We ran SCAN on Na$_2$Li$_2$ZrS$_2$O$_2$ (C2/m, #12) (remark: doubtful: it includes the strain energy of another functional's geometry) and found that its formation energy is -2.05 eV per atom. We ran SevenNet-l3i5 (machine-learned potential) on Ni3Ag (Pmm2) and found that its lowest Γ-point phonon frequency excluding acoustic modes (imaginary reported as negative) is 89.85 cm^-1. When SnSc2Se2Te2 (Imm2) is calculated with GAM (remark: doubtful: it includes the strain energy of another functional's geometry), the formation energy is -0.60 eV per atom. We ran HSE12 on Li$_2$NiBr$_5$ (Cm, #8) (+1.6% biaxial strain in the (010) plane) and found that its calculated band gap is 1.08 eV.